Calculated properties

Within HSE06 hybrid DFT, Si incorporated on the Ga sublattice (site 7 of 7) in orthorhombic Ga7P3As3Sb (Imm2) (1 out of 14) is found to have a calculated HOMO-LUMO energy gap ΔEHL of 0.000 eV.
Neutral antisite Bi on the Se sublattice in tetragonal ScBiSe (P4/nmm) (vs. pure elements, 24 atoms/cell) was studied in r2SCAN meta-GGA, where its E_form equals 2.1 eV.
A (10-10) film of CoPt2O6 (about 13 Å thick (on the ordered crystal's own axes), with Se for the outermost O) was studied in BEEF-vdW, where its work function equals 5.6 eV.
a hexagonal Ba2Au2SnAs(11-20) slab (P-6m2) (4.6 Å thick film) was studied in HSE06 hybrid DFT, where its DOS within ~0.2 eV of EF equals 0.532 states/eV per atom.
Within r2SCAN+D3(BJ), a neutral Al vacancy (next to 4 As) in orthorhombic Al6PAs5 (C222) (48-atom supercell) is found to have a net spin magnetic moment per cell of 3 Bohr magnetons and a largest local spin magnetic moment μ_spin of 0.343 Bohr magnetons.
Br incorporated on the O sublattice in cubic Ba2SrSeO6 (Fm-3m) (1 out of 24) was studied in r2SCAN meta-GGA, where its substitutional energy equals 4.1 eV.
Within r2SCAN+SOC, tetragonal BaRuIrGe2 (I-4m2) is found to have a DOS within ~0.4 eV of EF of 0.396 states/eV per atom.
Within HSE06 hybrid DFT, Ru incorporated on the Cd sublattice in cubic CdSe (Fm-3m) (doped with 12.5% ruthenium) is found to have a calculated HOMO-LUMO energy gap ΔEHL of 0.000 eV.